First-principles data

PBE predicts that cadmium sulfide (I41md) has a net magnetic moment μ of 0.0 μB/atom. r²SCAN+U predicts that Na3Cu2Ni3O10 (C2/m) (remark: the magnetic order is undecided) has a net magnetic moment μ of 0.0 μB/atom. r²SCAN predicts that SrAlSi (P63/mmc) has a net magnetic moment μ of 0.0 μB/atom. r²SCAN+rVV10 gives CsTlCl2 (Imma) a net magnetic moment μ of 0.0 μB/atom. r²SCAN+rVV10 gives Li2HfI6 (R3) a net magnetic moment μ of 0.0 μB/atom. r²SCAN+rVV10 gives VFe3Ni4 (I4/mmm) a net magnetic moment μ of 1.1 μB/atom. r²SCAN gives beryllium fluoride (I213) a net magnetic moment μ of 0.0 μB/atom. r²SCAN+U gives Na2ZnO2 (C2/c) a net magnetic moment μ of 0.0 μB/atom. Measurements on NiFe2O4 (inverse spinel, Fd-3m) find a saturation moment per atom of 0.329 μB (extrapolated to 0 K). r²SCAN+U gives NiFe2O4 (Ima2) a net magnetic moment μ of 1.1 μB/atom. PBE gives CsCuMn3S4 (Ima2) a net magnetic moment μ of 0.0 μB/atom. rev-vdW-DF2 predicts that KAu3O2 (P-3m1) has a net magnetic moment μ of 0.0 μB/atom. r²SCAN gives Mn2N (P4/nmm) a net magnetic moment μ of 0.0 μB/atom. r²SCAN gives cobalt monohydride (P63mc) a net magnetic moment μ of 0.8 μB/atom. r²SCAN gives Ta2O4TeI (Pm) a net magnetic moment μ of 0.0 μB/atom. r²SCAN gives SrPdSn (Pnma) a net magnetic moment μ of 0.0 μB/atom. r²SCAN+rVV10 gives KHPO3F (P21/c) a net magnetic moment μ of 0.0 μB/atom.